When gaseous AlMe2(iPr-amd) (name: (N,N'-diisopropylacetamidinato)dimethylaluminium) is calculated with ωB97M-V//ωB97X-D3(BJ) (remark: the ion is at best metastable), the C 2p share of the extra electron's orbital in the relaxed anion is 46 %, the N 2p share of the extra electron's orbital in the relaxed anion is 28 %, the H 1s share of the extra electron's orbital in the relaxed anion is 8 %, the C 2s share of the extra electron's orbital in the relaxed anion is 6 %, the Al 3p share of the extra electron's orbital in the relaxed anion is 5 % and the share of the extra electron's orbital in the relaxed anion that lies outside the free atoms' occupied shells is 7 %.